Simulation summary

- ζ-dimanganese nitride: r2SCAN (remark: not an altermagnet) spin polarisation of a current along its best direction 0.00 %, largest altermagnetic splitting 0.00 eV, mean altermagnetic splitting 0.000 eV